Simulation summary

According to r2SCAN meta-GGA, neutral interstitial Y in CaYSc2Se4 (P2/m) (32-atom supercell, referenced to the pure elements) (remark: doubtful: the cell, or its vacuum, may be too small for this result) has a ΔEf of 4.17 eV.

According to TASK, the (110) surface of ThRhSb (F-43m) (7.0 Å film) has a computed E_gap of 0.17 eV.

According to DFT (PBEsol), a substitutional Hf impurity at the Zr site in NaZr2AsTe2 (R-3m) (1/8 substitution) has an energy of substitution of 0.37 eV.

At the HSE06 hybrid DFT level, a substitutional Cu impurity at the Mn site in MnWO4 (P-1) (1/6 substitution) shows a density of states within about 0.4 eV of the Fermi energy of 0.065 states/eV per atom, a spin polarisation near the Fermi level of -24.88 %, a total spin magnetic moment of the cell of 6.894 μ_B and a highest spin magnetic moment among all atomic sites of 4.425 μ_B.